formula	system	method	remark	result
oxygen vacancy near the GeO₂/Ge(001) interface	0.6 Å into the amorphous GeO2 from interface 1, total charge 0, reaction: Ge-Ge + HF → Ge-F + H-Ge	HSE06 + transition-state theory with a kT/h prefactor	one path at one site in one model; the bonds that change differ from those named; may include a change elsewhere in the stack; the products have a lower arrangement; not checked against measurements	log10 kr (s⁻¹, ZPE-corrected, T = 125 °C) -9.1; log10 kr (s⁻¹, ZPE-corrected, T = 400 °C) 0.1
melt-quenched amorphous InGaZnO₄ (quench rate 3 K/ps)	Ga atom (with a share of the trapped electrons; neighbours O at 1.86 and 1.87 Å; nearest metal Ga at 2.56 Å; 3.53 Å from the defect) at an O vacancy holding one H (charge -1; as H on metal; the missing O was bonded to 1 Ga and 2 Zn; nearest metals Ga at 1.8 Å, Zn at 2.0 Å, Zn at 2.7 Å, Ga at 3.0 Å and Ga at 3.3 Å)	r²SCAN	not checked against measurements; a learned potential made the glass; metals trap two of the electrons, and in HSE06 such forms are almost never as stable as charge +1; includes a lasting rearrangement of the glass; without the cell's charged background, about 0.2 eV higher per unit of positive charge; with the core hole its sign may differ	ΔEB(Ga 1s, initial state) with respect to the pristine-film Ga average 0.15 eV; Ga 1s binding energy shift without final-state effects, relative to the same atom in the absence of the defect -0.03 eV
gaseous Zr(NMe2)(OH)2	name: (dimethylamido)dihydroxozirconium	ωB97M-V without VV10//ωB97X-D3(BJ)	-	μ_tot 0.68 D
bare W(110) vs. amorphous Si₃N₄, NH₂ and NH densities 4.3 and 4.3 nm⁻²	initial uptake of Mo(CO)6 after the inhibitor trimethoxy(propyl)silane (100 Pa; a full layer wherever it stays), precursor at 10 Pa	transition-state theory on optB88-vdW//r2SCAN+rVV10 (no better than guessing on published processes)	r2SCAN+rVV10 missed its lab check on sticking probabilities; first steps on ideal surfaces, not a film's selectivity; one patch of a glass that a learned potential made; the limits are for a further step that takes 1 s or no time; the slab has a lower form; this approach missed its lab check on selectivity	lower bound on log10 of the ratio of uptake rates, W(110) to Si₃N₄, at 150 °C 5.4; upper end of the range of log10(rate on W(110) / rate on Si₃N₄) for uptake at 150 °C 10.4
cyclo[CCCHCHCH]* -> cyclo[CCCCHCH]* + H* on Al-terminated RuAl(100)	-	rev-vdW-DF2	not checked against measurements	energy change of the surface reaction, each species adsorbed on its own 1.35 eV
reaction Ni(iPr-dad)* + O* → Ni(CH3CH(CH3)NCHCHNC(CH3)CH3)* + OH* on Ni(111)	iPr-dad: 1,4-diisopropyl-1,4-diazabutadiene	RPBE//rev-vdW-DF2	-	reaction barrier referenced to the separately adsorbed reactants 1.06 eV
reaction AsOF(g) + e⁻ → AsO⁻(g) + F(g)	-	r2SCAN-D4//ωB97X-D3(BJ)	not checked against measurements	0 K thermochemical limit for the reaction 3.38 eV
reaction AlH(Me-amd)* → Al(Me-amd)* + H* on Ru(0001)	Me-amd: N,N'-dimethylacetamidinate	harmonic transition-state theory on rev-vdW-DF2	this method missed its lab check on barriers	log10 k_fwd (s⁻¹) at 200 °C 11.6; log10 k_fwd (s⁻¹) at 300 °C 11.2; log10 k_fwd (s⁻¹) at 400 °C 11.0